Calculated properties

MACE-MPA-0 (machine-learned potential) run on ordered MgS₀.₇₅Te₀.₂₅ in P3m1, no. 156 finished: minimum optical phonon frequency ω_min at the Γ point (imaginary modes negative) = 38.93 1/cm
PBEsol run on TiTaAl₂ in Pmmm, no. 47, under 3 GPa finished: minimum optical phonon frequency ω_min at the Γ point (imaginary modes negative) = 92.95 1/cm
PBE run on ordered Si₀.₅Ge₀.₂₅Sn₀.₂₅ in P3m1, no. 156 finished: minimum optical phonon frequency ω_min at the Γ point (imaginary modes negative) = 58.27 1/cm
PBEsol run on hexagonal GaN, biaxially strained by +2.4% in the (11-20) plane finished: minimum optical phonon frequency ω_min at the Γ point (imaginary modes negative) = 135.5 1/cm, average high-frequency dielectric constant = 6.154, mean long-wavelength refractive index = 2.481; vs lab value: unstrained GaN (P63mc): electronic permittivity 5.5; unstrained GaN (wurtzite, P63mc): refractive index 2.3 (at 1550 nm)
LDA run on NbFeSb in F-43m finished: minimum optical phonon frequency ω_min at the Γ point (imaginary modes negative) = 217.8 1/cm
PBEsol run on ZrSnO4 in Cmmm finished: minimum optical phonon frequency ω_min at the Γ point (imaginary modes negative) = 118.2 1/cm
PET-MAD-S 1.6 (machine-learned potential) run on ordered W₀.₂₅Mo₀.₇₅N in C2/m, no. 12 finished: minimum optical phonon frequency ω_min at the Γ point (imaginary modes negative) = -189.2 1/cm
SevenNet-l3i5 (machine-learned potential) run on Mg₆ZnO₇ in C2/m, no. 12 finished: minimum optical phonon frequency ω_min at the Γ point (imaginary modes negative) = 128.6 1/cm
PBEsol run on H₂MnO₂, 2D slab, +2% in-plane biaxial strain (remark: doubtful) finished: minimum optical phonon frequency ω_min at the Γ point (imaginary modes negative) = 200.5 1/cm
LDA run on SnS, 2D slab finished: minimum optical phonon frequency ω_min at the Γ point (imaginary modes negative) = 42.25 1/cm
PET-MAD-S 1.6 (machine-learned potential) run on CdZn5STe5 in P3m1 finished: minimum optical phonon frequency ω_min at the Γ point (imaginary modes negative) = 24.34 1/cm
PET-OMat-S (machine-learned potential) run on ScCrH₂ in Pmmm, no. 47 finished: minimum optical phonon frequency ω_min at the Γ point (imaginary modes negative) = 161.1 1/cm